Within r²SCAN, TmAu₃ (I4/mmm) is found to have a ΔEf of -0.74 eV/atom.

V₅Pd₅₁In₈ (I4mm) was studied in r²SCAN, where its ΔEf equals -0.32 eV/atom.